Simulation summary

Q: What does r2SCAN+D3(BJ) give for TlGaS2 (space group P-6m2)?
A: The electron effective mass is 0.15 m_e.

Task: estimate the r2SCAN meta-GGA result for Mg3Sb2As2P2 (space group Cmm2) (+0.5% uniaxial strain along [010]).
Answer: lattice constant a 8.689 Å, lattice constant b 8.904 Å, lattice constant c 6.225 Å, density 3.643 g/cm³, mean distance to the nearest neighbour 2.653 Å and shortest distance from As to its first shell of neighbours 2.686 Å

Task: estimate the r2SCAN meta-GGA result for Rb2VOF4 (space group Cmcm).
Answer: largest spin moment on one atom 1.030 μB

Q: What does r2SCAN meta-GGA give for TiGe3O8 (space group C2/m) (+2% biaxial strain in the (010) plane, other dimensions held)?
A: The mean distance to the nearest neighbour is 1.902 Å, the shortest distance from O to its first shell of neighbours is 1.886 Å and the longest distance from O to its first shell of neighbours is 2.022 Å.

Q: What does LAK give for ordered Sc0.6In0.4N (space group #139) (remark: doubtful: it includes the strain energy of another functional's geometry)?
A: The formation energy is -1.23 eV/atom.

Task: estimate the PET-MAD-S 1.6+D3(BJ) (machine-learned potential) result for wurtzite AlN (space group P63mc) (+1.6% biaxial strain in the (10-10) plane, other dimensions held).
Answer: energy relative to the unstrained cell 7.572 meV/atom and mean in-plane stress, positive in tension 7.095 GPa

Task: estimate the DFT (PBEsol) result for L12 PdCu3 (space group Pm-3m) (-1% biaxial strain in the (111) plane).
Answer: lowest optical phonon at the zone centre (negative if imaginary) 153.7 cm⁻¹

Task: estimate the DFT (PBE) result for K3TaNb2O9 (space group #8) (-1% biaxial strain in the (100) plane) (remark: doubtful).
Answer: hole mass (harmonic mean over directions) 1.531 m_e

Q: What does DFT (PBE) give for GaAlAsSb (space group #160) (+2% biaxial strain in the (0001) plane)?
A: The strain normal to the (0001) plane is -0.930 %.

Task: estimate the PBE+U result for orthorhombic perovskite lanthanum orthochromite (spins alternating (110) planes).
Answer: calculated smallest direct gap 2.878 eV
As measured, LaCrO3 (orthorhombic, Pnma) has an optical gap of 3.4 eV (optical measurement).

Q: What does PET-OMAD-S+D3(BJ) (machine-learned potential) give for Al3P2As (space group #44) (remark: without LO-TO splitting)?
A: The highest zone-center phonon is 443 cm-1.

Task: estimate the HSE06@PBE result for ordered Ga0.5Al0.5Sb (space group #46).
Answer: calculated band gap 1.10 eV

Q: What does PET-OMat-S (machine-learned potential) give for RbAu4Al6 (space group #187)?
A: The formation energy is -0.36 eV/atom.

Q: What does DFT-LDA give for TlInS3 (space group #160)?
A: The formation energy is -0.44 eV/atom.

Q: What does SCAN give for cubic cesium triiodogermanate?
A: The hole mass (harmonic mean over directions) is 0.043 m_e.

Q: What does DFT-LDA give for Mg2VO4 (space group #227)?
A: The magnetic moment is 0.14 μB/atom.